Simulation summary

Compound & System & Functional & Remark & TS distance between the two Ge atoms that become bonded [Å] & Transition-state interatomic distance of the H–Cl bond made in the reaction [Å] & TS bond length of the Ge–H bond that is cleaved [Å] & TS bond length of the Ge–Cl bond that is cleaved [Å] & Lower bound on the imaginary frequency of the transition state [cm⁻¹] \\
\hline
Cl-covered Ge(110) & reaction GeH4(g) + Cl* → GeH3* + HCl(g) (exchange with a surface group; the two bonds swap partners) at a surface Ge atom, 1.36 nm² cell & r2SCAN+rVV10 & includes the strain of a crowded layer & 2.87 & 1.66 & 1.87 & 3.14 & 640 \\